When CaIrZnGa (space group C2/m) is calculated with r2SCAN, the CIELAB lightness is 75, the a* coordinate in CIELAB color space is 4, the colour coordinate b* is 1 and the metric chroma C*ab is 4.
When CoTaTe4 (space group Pmn21) is calculated with r2SCAN+rVV10, the shortest Co–Te distance is 2.54 Å and the shortest Ta–Te distance is 2.63 Å.
When the 121Sb Mössbauer spectrum of La6Sb2AsTe3 (space group C2/m) is calculated with r2SCAN+rVV10, the Sb IS vs. InSb is 1.19 mm/s, the antimony nuclear quadrupole coupling e²Qq is -0.71 mm/s, the principal component of the electric field gradient at the antimony site is 1.62 ×10²¹ V/m² and the Sb quadrupolar asymmetry parameter ηQ is 0.21.
We ran r2SCAN+rVV10 shifted to the HSE06 gap on RbCu2HfCl8 (space group P-1) and found that its long-wavelength index of refraction is 2.06, its electronic part of the relative permittivity (εel) is 4.24, its refractive index n (λ = 589 nm) is 1.77, its Δn (long-wavelength limit) is 0.473, its refractive-index anisotropy at 589 nm is 0.201 and its direct absorption onset at α = 1 μm⁻¹ is 1.09 eV.
We ran r2SCAN on TiPt3Al2 (space group P-3m1) and found that its imaginary part of the interband dielectric function at 0.5 eV is 89, its imaginary part of the interband dielectric function at 0.75 eV is 48, its imaginary part of the interband dielectric function at 1 eV is 34, its imaginary part of the interband dielectric function at 1.25 eV is 25, its imaginary part of the interband dielectric function at 1.5 eV is 21 and its imaginary part of the interband dielectric function at 2 eV is 16.
We ran r2SCAN+rVV10 on defect chalcopyrite zinc gallium telluride (space group I-4) and found that its Zn 3d electron count per atom (filled states) is 10, its DOS-weighted average of E − E_VBM over occupied Zn 3d states is -6.98 eV, its Ga 4s electron count per atom (filled states) is 1.2, its DOS-weighted average of E − E_VBM over occupied Ga 4s states is -7.06 eV, its Ga 4p electron count per atom (filled states) is 1.9 and its Te 5s electron count per atom (filled states) is 1.7.
When La6Sb5P (space group C2/m) is calculated with r2SCAN+rVV10, the second-order elastic constant C46 is 18.8 GPa.
When BaAg3Sb2 (space group P-3m1) is calculated with r2SCAN+rVV10, the formation energy from the elements is -0.4 eV atom⁻¹.
We ran r2SCAN on Sr2PtSn6 (space group P-3m1) and found that its second-order elastic constant C11 is 75.4 GPa, its second-order elastic constant C12 is 36.0 GPa, its second-order elastic constant C13 is 36.3 GPa, its second-order elastic constant C33 is 99.3 GPa, its second-order elastic constant C44 is 23.7 GPa and its second-order elastic constant C14 is -3.9 GPa.
We ran r2SCAN on Y2Pd3Al9 (space group C2/c) and found that its computed energy gap is 0.0 eV.
When La2ScMgO (space group P4/mmm) is calculated with r2SCAN, the Bader partial charge averaged over La sites is 0.76 e, the Bader partial charge averaged over Sc sites is 0.20 e, the Bader partial charge averaged over Mg sites is -0.22 e and the Bader partial charge averaged over O sites is -1.50 e.
We ran r2SCAN+rVV10 on CdAlSbS (space group R3m) and found that its dE_g/dP is 24.6 meV/GPa, its computed bandgap volume deformation potential αV is -1.42 eV, its computed V(∂Eg^dir/∂V) is -1.42 eV and its bulk modulus (K) is 57.5 GPa.